First-principles data

r²SCAN+rVV10 gives free-standing monolayer 1H-MoS2 at 6% biaxial tension with two S vacancies, one in each face and as close as possible, plus one adsorbed Pt atom (at its adsorption site) (remark: the spin state depends on the k-mesh) a Hirshfeld moment of Pt of 0.13 μB and a net spin moment of 0 μB.